At the RPBE//rev-vdW-DF2 level, C₂H₆(a) → C₂H₅(a) + H(a) on the Mo(321) facet shows an ETS − E(gas-phase reactant) of 0.83 eV.